Simulation summary

With DFT-r2SCAN, we obtain for Ra2TiTcO6 (space group #38) a net spin moment of 0.00 μ_B/atom.
Calculations on Hf5VTe2 (space group #140) with r²SCAN+rVV10 yield an atomic volume of 20.8 A^3/atom.
Calculations on KHgTl (space group #194) with DFT-r2SCAN yield a crystal density of 7.60 g/cm3, an atomization energy per atom of 1.33 eV/atom and a N(E_F) of 0.56 per eV per atom.
With DFT-r2SCAN, we obtain for Ti3Pd3Si2As (space group #189) a shear modulus of 82 GPa and a Young's modulus (Y) of 211 GPa.
Calculations on CuRhSe2 (space group #156) with DFT-r2SCAN yield an atomic volume of 18.7 A^3/atom.
Calculations on RbHgCl3 (space group #221) with DFT-r2SCAN yield an atomic volume of 29.6 A^3/atom.
With r²SCAN+U, we obtain for MnV2O5 (space group P-1) a site magnetic moment (max.) of 3.94 μB, a saturation magnetic polarisation J_s of 0.97 T and a magnetic energy difference ΔE = E_other − E_FM (lowest-energy other order) of 20 meV per magnetic atom.
Calculations on Ag2Se (space group #176) with DFT-HSE06 yield a calculated lowest direct bandgap of 2.51 eV. Experiment gives Ag2Se (orthorhombic, P212121) a band gap of 0.15 eV.
With DFT-r2SCAN, we obtain for La3Au4InSn2 (space group #156) a calculated bandgap energy of 0.00 eV.
Calculations on Mn2CrF6 (space group #12) with r²SCAN+U yield a net spin moment of 0.67 μ_B/atom.
With DFT-PBE, we obtain for V6BeSi (space group #200) a crystal density of 5.61 g/cm3, a decomposition energy (negative if stable) of 63 meV per atom and an atomization energy per atom of 5.28 eV/atom.
Calculations on MoReOs (space group Amm2) with DFT-r2SCAN yield a crystal density of 17.66 g/cm3, an atomization energy per atom of 7.02 eV/atom and a N(E_F) of 0.78 per eV per atom.